Simulation summary

Crystal & Space group & Case & Theory & Remark & Result \\
\hline
amorphous In-Ga-O with In:Ga = 3:1 & - & In atom (bonded to 6 O; 2.21 Å from the defect) at an O vacancy (charge +2; the missing O was bonded to 2 In and 2 Ga; nearest metals In at 2.2 Å, Ga at 2.4 Å, In at 2.5 Å, Ga at 2.6 Å and Ga at 3.4 Å) & LAK on r2SCAN geometries & such values missed their lab check, which had only other elements; a learned potential made the glass; includes a lasting rearrangement of the glass & quadrupole coupling C_Q of ¹¹⁵In -175 MHz \\
slab model of the orthorhombic Pca21 ZrO$_2$ (111) surface (free-standing, 4 cation layers) & - & polar axis [001], adsorbed species: OH⁻ (positive face) and H⁺ (negative face), 1 each per 46 Å² & r2SCAN+rVV10 & not checked against measurements & mean bond length of O bound to 2 cations (at the polarization's negative face) 2.01 Å; mean Bader charge of O bound to 2 cations (at the polarization's negative face) -1.28 e; mean bond length of O bound to 3 cations (at the polarization's negative face) 2.16 Å; mean Bader charge of O bound to 3 cations (at the polarization's negative face) -1.34 e; mean bond length of O bound to 4 cations (at the polarization's negative face) 2.19 Å; mean Bader charge of O bound to 4 cations (at the polarization's negative face) -1.34 e \\
a 5-atom Au cluster on α-cristobalite SiO2(101) with 4.9 F per nm² & - & lowest heaped or upright form & r2SCAN+rVV10 & - & shortest Au-Au distance within the cluster 2.57 Å; shortest distance to a surface F atom 2.78 Å; net Bader charge on the cluster 0.07 e; net Hirshfeld spin moment on the cluster 1.0 μB; adhesion energy against the free cluster frozen in this shape (positive if bound) 0.77 eV \\
Cu adatom on a free-standing 1H-NbS$_2$ monolayer with a V_S2 column vacancy (top and bottom S of the same column missing) & - & adsorption site, 46-atom periodic sheet & rev-vdW-DF2 & - & work function (on the atom's side) 5.95 eV \\
beta-Si3N4 & P63/m & vacancy of N next to interstitial H, charge +1, spin 1/2, on the N site with 3 Si at a mean 1.73 Å, about Cs symmetry, nucleus: N with 3 Si at 1.71 to 1.75 Å, 1.71 Å from the atom with the most spin, mean of 2 alike & HSE06 & this charge is never the stable one & principal ¹⁴N hyperfine value (smallest in size) 9.31 MHz; principal ¹⁴N hyperfine value (middle in size) 9.44 MHz; principal ¹⁴N hyperfine value (largest in size) 15.6 MHz; core-polarization part of the isotropic ¹⁴N hyperfine coupling -1.74 MHz \\
H$_2$/TiSi(210) adsorption system (Si-terminated surface, crystal axes chosen so that b < c < a) & - & - & optB88-vdW//rev-vdW-DF2 & the same calculation in rev-vdW-DF2 missed its lab check on binding energies & harmonic free energy of adsorption at 10 Pa (200 °C) 0.64 eV; harmonic free energy of adsorption at 10 Pa (300 °C) 0.84 eV; harmonic free energy of adsorption at 10 Pa (400 °C) 1.03 eV \\
ring cleavage of cyclo[CHCHCHCHCHCHCHCH]* to give CHCHCHCHCHCHCHCH* on the (111) facet of Cu & - & - & harmonic transition-state theory on rev-vdW-DF2 & this method missed its lab check on barriers; only an estimate, as no saddle converged & log10 of the forward rate constant in s⁻¹ (200 °C) -8.1; log10 of the forward rate constant in s⁻¹ (300 °C) -4.4; log10 of the forward rate constant in s⁻¹ (400 °C) -1.7; log10 of the backward rate constant in s⁻¹ (300 °C) 5.0; log10 of the reaction probability per collision from the gas (300 °C) -6.5 \\
clean Cu$_2$O(111) surface & - & ordered monolayer of the alcohol C8H18O (R-OH → RO* + H*, R = octyl, H* on a surface anion), surface density 3.23 molecules per nm², 1 in each cell & r2SCAN+rVV10 on rev-vdW-DF2 geometries & this kind of calculation missed its lab check; such changes were mostly too negative; a non-stoichiometric surface may be more stable; protons moved, so the layer isn't quite the equation's product; includes a rearrangement of the surface & change in work function on coating (the step in the vacuum level, with no band bending) -1.95 eV \\
c-boron nitride & - & $\mathrm{V_{N}}$, charge 0, spin 1/2, about D2d symmetry, nucleus: B with 4 N at 1.56 Å, 2.52 Å from the atom with the most spin, mean of 8 alike & HSE06 & in a test radical the isotropic part was over 25% off the all-electron value & isotropic ¹¹B hyperfine coupling a 7.49 MHz; axial ¹¹B hyperfine coupling b (A∥ = a + 2b) 0.98 MHz \\
amorphous 2:1:2 indium-gallium-zinc oxide & - & O atom (neighbours Zn at 1.95 Å (which has 4 O), In at 2.08 Å (5 O), Ga at 2.15 Å (5 O), Zn at 2.18 Å (5 O)), defect-free, melt-quenched sample 2, broadened by 1 eV, energy scale aligned to the experimental peak of ZnO & r2SCAN with a full core hole & not checked against measurements; a learned potential made the glass & peak cross-section of the O K-edge absorption (1st of 4 peaks) 0.78 Mb; peak cross-section of the O K-edge absorption (2nd of 4 peaks) 0.82 Mb; peak cross-section of the O K-edge absorption (3rd of 4 peaks) 0.76 Mb; peak cross-section of the O K-edge absorption (4th of 4 peaks) 0.39 Mb \\
3C-SiC (F-43m) with Ge on 1.56% of the C sites (7.6×10²⁰ cm⁻³) & - & periodic array of neutral dopants, at the undoped r2SCAN lattice, no spin-orbit coupling & TASK on r2SCAN geometries & not checked against measurements & dopant scattering potential for electrons (rms matrix element times cell volume, between states 1.44 Å⁻¹ apart and 0.00 eV from the band edge) 69 eV Å³ \\
a-Al$_2$O$_3$ (7.2 OH/nm²) & - & (dimethylamino)dimethyl(octyl)silane adsorbed, A = 2.22 nm² per cell & r2SCAN+rVV10 & not checked against measurements; crowded by its periodic images; one patch of a glass that a learned potential made; the slab has a lower form & molecular adsorption energy (negative if bound) -1.76 eV \\